Si (elemental silicon) (#227), sulfur interstitial at the 30° Shockley partial, Burgers vector 1/6⟨112⟩, line along ⟨110⟩, glide plane (111), core structure: glide set, with its core atoms paired along the line, one defect per 15.4 Å of line / dielectric-dependent r2SCAN hybrid on r2SCAN geometries (remark: the same calculation in r2SCAN missed its lab check) / binding energy to the dislocation in charge state 0 (positive = attractive) 1.86 eV
GaAs (gallium monoarsenide) (#216), Ga_As substitutional defect at a 30° Shockley partial with As core, Burgers vector 1/6⟨112⟩, line along ⟨110⟩, glide plane (111), core structure: glide set, with its core atoms paired along the line, one defect per 16.0 Å of line / HSE06 on r2SCAN geometries (remark: the same calculation in r2SCAN missed its lab check in Si; includes the potential of a charged line, which depends on the cell) / binding energy to the dislocation in charge state -1 (positive = attractive) 1.26 eV / binding energy to the dislocation in charge state -2 (positive = attractive) 1.27 eV
SiC (carborundum) (#186), aluminum interstitial at the 90-degree Si-core basal-plane Shockley partial, 4H polytype, Burgers vector 1/3⟨1-100⟩, line along ⟨11-20⟩, glide plane (0001), core structure: glide set, with the double-period reconstruction, one defect per 12.3 Å of line / dielectric-dependent r2SCAN hybrid on r2SCAN geometries (remark: the same calculation in r2SCAN missed its lab check in Si) / binding energy to the dislocation (positive = attractive) for a mid-gap Fermi level, charge state +1 at the core and +3 in the bulk 1.95 eV
Cu (copper) (#225), substitutional Rh (Cu site) at the 1/2⟨110⟩ dislocation of 60° character, slip vector 1/2⟨110⟩ on (111), line sense along ⟨110⟩, one defect per 7.6 Å of dislocation length / r2SCAN on PBEsol geometries (remark: this method missed its lab check) / defect–dislocation binding energy, positive for attraction 0.09 eV